Calculated properties

r²SCAN gives CuIr2Gd2Si3 (space group Amm2) (remark: the magnetic order is undecided) a net magnetization of 0.0 μ_B/atom.

r2SCANh predicts that LaNaS4 (space group P4/nbm) has a net magnetization of 0.0 μ_B/atom.

r²SCAN gives AlZnCsSe3 (space group C222_1) a net magnetization of 0.0 μ_B/atom.

r2SCAN+rVV10 gives Rb7Cs2Br9 (space group Amm2) a net magnetization of 0.0 μ_B/atom.